* h-BN (P6₃/mmc), carbon–boron complex (C_{N}–B_{N}), at the measured lattice, charge +1, atom: B with 3 B at 1.55 to 1.90 Å and 1 C at 1.68 Å, part of the defect: r²SCAN ΔSCF (remark: such values missed their lab check, which had only other elements) B 1s BE shift due to initial-state effects, relative to the perfect lattice 0.78 eV